DFT results

compound	symmetry	case	theory	cell volume per atom [A^3/atom]
Ga2TaNbN4	P3m1	P3m1 order with 20% unlike pairs	DFT-PBE	13.0
ZnGeS2	P4mm	-	rev-vdW-DF2	20.9